Within r²SCAN, BaSi(BO3)2 in R-3 is found to have an rms atomic displacement of barium per Cartesian direction at 298 K of 0.085 Å, an rms atomic displacement of silicon per Cartesian direction at 298 K of 0.065 Å, an rms atomic displacement of boron per Cartesian direction at 298 K of 0.069 Å and an rms atomic displacement of oxygen per Cartesian direction at 298 K of 0.083 Å.

Within r²SCAN, Sr₂Np₂O₇ in P2₁/m is found to have an rms atomic displacement of strontium per Cartesian direction at 298 K of 0.084 Å, an rms atomic displacement of neptunium per Cartesian direction at 298 K of 0.063 Å and an rms atomic displacement of oxygen per Cartesian direction at 298 K of 0.096 Å.

Within r²SCAN, RbZn(HSeO3)2Br in P2/c is found to have an rms atomic displacement of rubidium per Cartesian direction at 298 K of 0.149 Å, an rms atomic displacement of zinc per Cartesian direction at 298 K of 0.122 Å, an rms atomic displacement of hydrogen per Cartesian direction at 298 K of 0.182 Å, an rms atomic displacement of selenium per Cartesian direction at 298 K of 0.120 Å, an rms atomic displacement of bromine per Cartesian direction at 298 K of 0.152 Å and an rms atomic displacement of oxygen per Cartesian direction at 298 K of 0.142 Å.

Sm₃Si₆N₁₁ in P4bm was studied in r²SCAN, where its rms atomic displacement of samarium per Cartesian direction at 298 K equals 0.065 Å, its rms atomic displacement of silicon per Cartesian direction at 298 K equals 0.053 Å and its rms atomic displacement of nitrogen per Cartesian direction at 298 K equals 0.069 Å.

Sr₂VN₃ in C2/c was studied in r²SCAN, where its rms atomic displacement of strontium per Cartesian direction at 298 K equals 0.089 Å, its rms atomic displacement of vanadium per Cartesian direction at 298 K equals 0.066 Å and its rms atomic displacement of nitrogen per Cartesian direction at 298 K equals 0.099 Å.

Within r²SCAN, stannite CuZn₂GaSe₄ is found to have an rms atomic displacement of copper per Cartesian direction at 298 K of 0.126 Å, an rms atomic displacement of zinc per Cartesian direction at 298 K of 0.111 Å, an rms atomic displacement of gallium per Cartesian direction at 298 K of 0.097 Å and an rms atomic displacement of selenium per Cartesian direction at 298 K of 0.094 Å.

Within r²SCAN, SrCaSn in Pnma is found to have an rms atomic displacement of strontium per Cartesian direction at 298 K of 0.122 Å, an rms atomic displacement of calcium per Cartesian direction at 298 K of 0.113 Å and an rms atomic displacement of tin per Cartesian direction at 298 K of 0.107 Å.

Within r²SCAN, cubic Laves phase lanthanum dialuminide in Fd3̄m is found to have an rms atomic displacement of lanthanum per Cartesian direction at 298 K of 0.084 Å and an rms atomic displacement of aluminum per Cartesian direction at 298 K of 0.090 Å.

Within r2SCAN+U, KAg₂FeV₂O₈ in P3̄ is found to have an rms atomic displacement of potassium per Cartesian direction at 298 K of 0.158 Å, an rms atomic displacement of silver per Cartesian direction at 298 K of 0.119 Å, an rms atomic displacement of iron per Cartesian direction at 298 K of 0.087 Å, an rms atomic displacement of vanadium per Cartesian direction at 298 K of 0.081 Å and an rms atomic displacement of oxygen per Cartesian direction at 298 K of 0.123 Å.

Na3RhCl6 in P-31c was studied in r²SCAN, where its rms atomic displacement of sodium per Cartesian direction at 298 K equals 0.164 Å, its rms atomic displacement of rhodium per Cartesian direction at 298 K equals 0.122 Å and its rms atomic displacement of chlorine per Cartesian direction at 298 K equals 0.159 Å.

Within r²SCAN, Sr₂Si₂O₅(OH)₂·H₂O in Fdd2 is found to have an rms atomic displacement of strontium per Cartesian direction at 298 K of 0.088 Å, an rms atomic displacement of hydrogen per Cartesian direction at 298 K of 0.152 Å, an rms atomic displacement of silicon per Cartesian direction at 298 K of 0.078 Å and an rms atomic displacement of oxygen per Cartesian direction at 298 K of 0.104 Å.

potassium periodate in I4₁/a was studied in r²SCAN, where its rms atomic displacement of potassium per Cartesian direction at 298 K equals 0.139 Å, its rms atomic displacement of iodine per Cartesian direction at 298 K equals 0.116 Å and its rms atomic displacement of oxygen per Cartesian direction at 298 K equals 0.147 Å.